Ag at the Σ3 (111)[1-10] symmetric tilt grain boundary in bcc W, one solute atom per 0.70 nm²
functional: PBEsol
remark: the same calculation in r2SCAN missed its lab check
solute segregation energy to the lowest-energy site from a substitutional site in bulk W (negative if bound): -1.28 eV